{"compound": "CsBH4", "system": "(001) film, about 14 Å thick (on the ordered crystal's own axes), with Cl for the outermost H", "method": "BLYP", "ionization potential [eV]": 3.9}
{"compound": "ZrV6MnFe", "space_group": "Cm", "method": "PBEsol", "electronic density of states near the Fermi level (within about 0.4 eV) [states/eV per atom]": 1.030, "polycrystalline shear modulus in the Voigt-Reuss-Hill approximation [GPa]": 51.11, "polycrystalline Young's modulus (Hill) [GPa]": 141.1, "frequency of the highest optical mode at Γ in the computed cell [1/cm]": 306.6, "E_mix (ref. ZrV6Mn2 and ZrV6Fe2, both C2/m) [meV atom⁻¹]": -1.272, "ν (Hill average)": 0.381}
{"compound": "ScOBr", "system": "neutral Br vacancy in a sheet, 24-atom cell", "method": "r2SCAN", "total spin magnetic moment of the cell [μB]": 1, "largest on-site spin moment [μB]": 0.210}
{"compound": "La4Cu2O", "space_group": "I4/mmm", "system": "S at the O position (S_O), 1 in every 5 substituted", "method": "PBEsol", "electronic density of states near the Fermi level (within about 0.4 eV) [states/eV per atom]": 0.859}
{"compound": "Cu2Ni3Ge2", "space_group": "R-3m", "system": "neutral H interstitial, 28-atom cell", "method": "r2SCAN", "electronic density of states near the Fermi level (within about 0.4 eV) [states/eV per atom]": 0.390}
{"compound": "indium nitride", "space_group": "F-43m", "system": "Rh at the In position (Rh_In), 1 in every 16 substituted", "method": "HSE06", "remark": "doubtful", "total spin magnetic moment of the cell [μB]": 0.250, "largest on-site spin moment [μB]": 0.191}
{"compound": "Cu8Zn4Sn4CSe15", "space_group": "Cm", "method": "HSE06", "theoretical widest DOS gap near the Fermi level EF [eV]": 0.262, "theoretical occupied-unoccupied gap [eV]": 0.000}
{"compound": "Si8Ge3C3Sn2", "space_group": "Pm", "method": "PBEsol", "electronic density of states near the Fermi level (within about 0.4 eV) [states/eV per atom]": 0.149, "E_mix (ref. Si4C3Sn and Si4Ge3Sn, both R3m) [meV atom⁻¹]": 160.2}
{"compound": "InGaSn2", "space_group": "P4/mmm", "system": "Tl at the In position (Tl_In), 1 in every 8 substituted", "method": "r2SCAN+D3(BJ)", "remark": "doubtful: the cells may differ in a second way, such as a distortion that only some of them made, so their differences needn't come from the stated change", "electronic density of states near the Fermi level (within about 0.4 eV) [states/eV per atom]": 0.446}
{"compound": "Ti2TaNi2Al5", "space_group": "P4/mbm", "system": "(100) surface, 17.2 Å film", "method": "r2SCAN", "nearest-neighbor distance averaged over all atoms [Å]": 2.479, "height difference between the highest and lowest nuclei in the film [Å]": 16.53, "minimum distance between any two atoms [Å]": 2.281}
{"compound": "LaNi2Al5", "space_group": "Immm", "system": "(010) surface, 10.5 Å film", "method": "r2SCAN", "work function [eV]": 4.0}
{"compound": "YScPt", "space_group": "P31m", "system": "Zr at the Y position (Zr_Y), 1 in every 9 substituted", "method": "r2SCAN", "electronic density of states near the Fermi level (within about 0.4 eV) [states/eV per atom]": 0.885}
{"compound": "Ag3CuIn3", "space_group": "P63/mmc", "system": "(10-11) slab, d_slab = 7.6 Å", "method": "PET-OMAD-S (machine-learned potential)", "surface energy σ [J/m^2]": 0.8}
{"compound": "Hg3SSe2", "space_group": "Cc", "method": "PBEsol", "volume per atom [Å^3/atom]": 28}
{"compound": "B20 nickel monosilicide", "system": "As at the Ni position (As_Ni), 1 in every 16 substituted", "method": "GAM", "remark": "doubtful: this method may have relaxed the cell to another structure than the given one", "electronic density of states near the Fermi level (within about 0.4 eV) [states/eV per atom]": 0.363}
{"compound": "WTe2", "space_group": "P-6m2", "system": "sheet, 1 layer", "method": "vdW-DF-cx", "cleaving energy [J/m^2]": 0.4}